Formula  Case  Theory  Remark  Result
bare monoclinic HfO2(-111)  C atom (bonded to 2 H, C and S) of intact adsorbed BuSH, coverage 0.76 per nm²  PBEsol ΔSCF on r2SCAN+rVV10 geometries  not checked against measurements  core-level C 1s binding-energy shift (relative to C bonded to 2 H, C and S in gaseous BuSH) -0.59 eV
silanol-terminated SiO₂ (α-cristobalite, (101) face) with 4.9 single ≡Si–OH sites per nm²  C atom (in C6H19HfInN3O2; bonded to 3 H and N; 4.9 Å above the adsorbate-free surface's top heavy atom; one of 5 alike) of the adsorbed product of the step In-O-H* + Hf(NMe2)4 → In-O-Hf(NMe2)3* + HNMe2 (earlier: InMe3 binds at O-H and loses Me as CH4, then H2O replaces the grafted group's Me with OH, releasing CH4 (twice)), 0.61 nm⁻² coverage  HSE06 ΔSCF on r2SCAN+rVV10 geometries  not checked against measurements; the product may have lower forms  core-level C 1s binding-energy shift (relative to C bonded to 3 H and N in gaseous Hf(NMe2)4, a mean over 8 such atoms) 0.92 eV